Relaxed structures from a DFT study of an O vacancy near the interface of SiO2 on Si(110)

They can include metastable forms and reference structures, such as a clean host or a free molecule. Learned potentials proposed many of the starting structures, and made any amorphous part.

A reaction's end (H8O72Si152), relaxed in HSE06:
232
Lattice="10.8886 0 0 0 11.5491 0 -0.1241 0.8352 31.0585" pbc="T T T"
Si 1.532 4.092 0.54
Si 1.522 0.321 0.636
Si 7.937 2.173 0.649
Si 7.965 6.091 0.641
Si 2.87 6.05 0.686
Si 1.447 7.905 0.687
Si 2.737 9.871 0.736
Si 2.924 2.205 0.791
Si 8.069 9.939 0.811
Si 6.634 0.225 0.855
Si 6.681 4.144 0.868
Si 6.692 8.043 0.866
Si 0.035 4.12 2.441
Si 0.019 0.303 2.504
Si 9.509 2.205 2.456
Si 9.523 6.043 2.457
Si -0.003 7.962 2.56
Si 9.547 9.913 2.623
Si 4.074 6.043 2.708
Si 4.003 9.888 2.719
Si 5.354 0.256 2.786
Si 4.066 2.214 2.811
Si 5.411 4.128 2.803
Si 5.387 7.996 2.785
Si 1.297 0.285 4.517
Si 8.19 2.199 4.471
Si 1.289 4.13 4.484
Si 8.194 6.044 4.466
Si 1.3 7.966 4.54
Si 6.825 0.273 4.594
Si 2.639 2.21 4.631
Si 6.842 4.125 4.619
Si 2.656 6.046 4.566
Si 6.833 7.971 4.608
Si 2.638 9.9 4.597
Si 8.186 9.901 4.561
Si 9.5 2.198 6.44
Si 10.85 4.127 6.437
Si 9.498 6.051 6.437
Si 5.426 0.278 6.491
Si 10.855 0.276 6.463
Si 4.058 2.204 6.506
Si 5.433 4.124 6.506
Si 4.058 6.043 6.469
Si 5.426 7.97 6.498
Si 10.856 7.969 6.479
Si 4.058 9.899 6.482
Si 9.507 9.898 6.497
Si 1.342 0.273 8.383
Si 6.771 0.275 8.415
Si 2.699 2.201 8.418
Si 8.134 2.199 8.376
Si 1.335 4.122 8.367
Si 6.775 4.123 8.429
Si 2.703 6.044 8.394
Si 8.13 6.05 8.367
Si 1.345 7.97 8.394
Si 6.767 7.971 8.428
Si 2.705 9.896 8.411
Si 8.129 9.896 8.405
Si 4.048 2.2 10.343
Si 9.499 2.195 10.303
Si -0.031 4.123 10.293
Si 4.053 6.044 10.324
Si 9.503 6.049 10.283
Si -0.021 7.972 10.318
Si 4.052 9.895 10.346
Si 9.501 9.893 10.316
Si -0.028 11.819 10.304
Si 5.407 11.824 10.332
Si 5.415 4.121 10.351
Si 5.412 7.97 10.355
Si 8.138 2.191 12.238
Si 1.315 4.125 12.231
Si 2.687 6.042 12.237
Si 8.146 6.046 12.207
Si 8.137 9.896 12.236
Si 1.321 11.816 12.238
Si 6.775 11.819 12.241
Si 2.673 2.199 12.251
Si 6.784 4.123 12.265
Si 1.33 7.972 12.257
Si 6.784 7.966 12.274
Si 2.691 9.897 12.272
Si 9.49 6.052 14.13
Si 4.054 2.203 14.153
Si 9.491 2.187 14.168
Si -0.05 4.11 14.155
Si 5.421 4.111 14.192
Si 4.056 6.043 14.15
Si -0.044 7.982 14.177
Si 5.413 7.962 14.201
Si 4.073 9.884 14.191
Si 9.482 9.894 14.163
Si -0.03 11.816 14.167
Si 5.405 11.833 14.153
Si 2.622 6.048 16.007
Si 8.07 6.047 16
Si 8.058 9.891 16.041
Si 1.422 11.803 16.029
Si 2.754 2.199 16.1
Si 8.191 2.189 16.132
Si 1.336 4.094 16.058
Si 6.769 4.098 16.133
Si 1.301 7.993 16.114
Si 2.733 9.87 16.13
Si 6.774 11.847 16.058
Si 6.688 7.971 16.188
Si 3.906 6.035 17.937
Si 9.453 6.052 17.859
Si 9.439 9.957 17.906
Si 0.078 11.721 17.912
Si 9.694 2.114 17.995
Si 4.122 2.203 18.047
Si 0.007 4.158 17.998
Si 5.354 4.211 18.045
Si 10.728 7.991 17.975
Si 5.457 11.813 17.998
Si 5.24 7.941 18.138
Si 4.004 9.986 18.144
H 8.215 3.699 18.559
H 3.212 2.167 19.228
O 8.423 6.057 19.178
H 8.952 1.896 19.264
O 2.97 5.975 19.287
O 8.589 10.152 19.309
O 0.904 11.542 19.328
O 6.442 11.714 19.315
O 0.924 4.307 19.369
O 6.166 4.504 19.479
O 3.167 10.267 19.545
Si 7.774 4.627 19.597
O 6 7.665 19.585
Si 1.827 5.344 20.227
Si 7.461 10.851 20.219
Si 0.262 7.949 20.279
Si 1.792 10.64 20.332
O 0.94 6.564 20.798
O 1.102 9.247 20.754
H 9.817 8.037 20.895
O 8.382 4.206 21.025
O 6.705 9.684 21.042
Si 6.094 8.192 21.099
O 8.09 11.886 21.288
O 2.465 4.566 21.474
O 1.934 11.462 21.704
O 4.631 8.268 21.797
O 6.963 7.198 22.062
O 3.014 2.118 22.324
O 4.903 3.943 22.297
Si 3.311 3.691 22.501
Si 8.727 4.602 22.551
O 6.573 1.985 22.748
O 9.181 6.156 22.716
Si 7.67 0.809 22.775
Si 2.035 0.978 22.91
O 9.908 3.672 23.108
Si 8.098 7.25 23.239
Si 6.06 3.407 23.298
O 0.648 1.662 23.386
O 7.343 4.385 23.377
Si 4.449 8.354 23.4
O 8.414 8.842 23.419
O 6.986 11.129 23.531
O 8.975 1.261 23.583
O 3.231 9.319 23.776
Si 10.161 2.289 23.917
O 2.939 4.04 24.046
O 4.087 6.883 23.989
O 5.837 8.889 24.051
Si 7.237 9.692 24.179
O 2.657 11.804 24.223
H 0.408 9.198 24.628
O 0.804 10.069 24.633
O 5.375 3.319 24.773
O 7.852 6.814 24.8
Si 2.398 10.296 24.759
Si 3.923 3.806 25.318
O 10.104 2.581 25.517
Si 3.594 6.703 25.524
O 1.99 6.946 25.64
O 7.63 9.934 25.724
O 10.285 7.158 25.931
O 9.058 4.888 26.131
O 4.011 5.239 26.07
Si 8.805 6.479 26.068
H 6.686 0.706 26.245
O 3.321 2.681 26.293
O 2.901 10.067 26.287
O 4.346 7.849 26.361
Si 9.472 3.448 26.729
Si 0.803 7.041 26.729
Si 6.804 10.89 26.756
O 5.355 10.25 26.958
Si 4.09 9.286 27.059
O 8.156 2.804 27.431
O 8.109 7.043 27.41
O 1.414 1.309 27.587
Si 2.689 2.288 27.716
O 0.88 5.78 27.704
O 1.023 8.318 27.677
O 10.515 3.584 27.961
O 7.527 10.896 28.198
O 9.908 12.035 28.372
O 2.208 3.645 28.462
O 9.714 9.439 28.522
O 3.775 1.503 28.624
Si 0.82 4.458 28.599
O 3.877 8.908 28.621
O 7.392 4.959 28.716
Si 7.476 3.365 28.793
Si 7.412 6.557 28.78
Si 0.586 12.125 28.762
O 5.957 2.849 28.886
O 5.901 7.135 28.868
Si 0.388 9.189 28.861
O 1.149 10.616 28.929
Si 8.959 10.822 28.889
Si 4.761 7.998 29.633
Si 4.821 2.069 29.713
O 8.321 2.938 30.119
O 8.284 6.992 30.088
O 0.721 1.328 30.19
O 0.586 4.83 30.155
O 0.509 8.516 30.32
O 3.755 7.013 30.435
O 8.832 10.901 30.491
O 5.53 0.905 30.576
O 4.007 3.039 30.718
O 5.522 8.989 30.652
H 3.557 10.706 30.656
H 5.591 5.031 30.801
